Computed values

In2AlP3 in Pm, neutral P interstitial, 24-atom cell by DD-RSH-CAM (remark: doubtful) → net magnetic moment of the simulation cell (spin only) 0.500 μ_B, maximum local spin moment 0.131 μ_B